formula  symmetry  method  result
Cs2CeCl6  P-3m1  DFT-HSE06  B0 12 GPa
Ta4CoFe3  P4/mmm  PBEsol+DMFT  long-time d-shell moment in the paramagnet (maximum over sites) 0.958 μB; maximum short-time (τ = 0) d-shell moment 1.887 μB; mass enhancement factor 2.336
Cd6S2SeTe3  P3m1  DFT-HSE06  formation energy per atom -0.62 eV per atom
Mn2C  Pnnm  DFT-PBEsol  density of states within about 0.2 eV of the Fermi energy 1.218 states/eV per atom; spin polarization ratio near the Fermi energy 39.82 %; largest atomic spin magnetic moment 1.508 μB